First-principles data

At the r²SCAN+rVV10 level, an O vacancy with added H near the interface of amorphous Al2O3 on monolayer WSe2 (1.7 Å from interface 1 on the amorphous Al2O3 side) (remark: one site in one model; not checked against measurements) shows a binding energy (positive if bound) relative to interstitial H 4.8 Å into the amorphous Al2O3 (Fermi level at the VBM of monolayer WSe2) of 0.80 eV, a binding energy (positive if bound) relative to interstitial H 4.8 Å into the amorphous Al2O3 (Fermi level at mid-gap of monolayer WSe2) of 0.80 eV and a binding energy (positive if bound) relative to interstitial H 4.8 Å into the amorphous Al2O3 (Fermi level at the CBM of monolayer WSe2) of 0.56 eV.